formula & functional & remark & thermochemical onset at 0 K [eV] \\
\hline
reaction IrI3(g) + e⁻ → IrI2⁻(g) + I(g) & r²SCAN-D4//ωB97X-D3(BJ) & not checked against measurements; includes a large, rough spin-orbit shift; a ground state's spin is unsure & -1.57 \\
loss of O⁻ from Si(O)H$_2$ on gas-phase electron attachment to leave neutral SiH$_2$ & r²SCAN-D4//ωB97X-D3(BJ) & not checked against measurements & 4.95 \\
gas-phase ion-pair formation e⁻ + SiMeI3 → SiMeI2⁺ + I⁻ + e⁻ & r²SCAN-D4//ωB97X-D3(BJ) & not checked against measurements & 6.95 \\
WO + H⁺ + 2e⁻ channel in the electron ionization of gas-phase W(O)H & r²SCAN-D4//ωB97X-D3(BJ) & not checked against measurements; a ground state's spin is unsure & 16.70 \\